First-principles data

According to LAK on r2SCAN geometries, a Ga atom (bonded to 4 O; 2.37 Å from the defect) at interstitial H (charge -1; as a hydroxyl; nearest metals Ga at 2.4 Å, Zn at 2.5 Å, Zn at 2.9 Å, Zn at 2.9 Å and Ga at 3.1 Å) in a-InGaZnO₄ (cooling rate 3 K/ps) (remark: such values missed their lab check; a learned potential made the glass; metals trap two of the electrons, and in HSE06 such forms are almost never as stable as charge +1) has a quadrupole coupling C_Q of ⁷¹Ga of -17.0 MHz.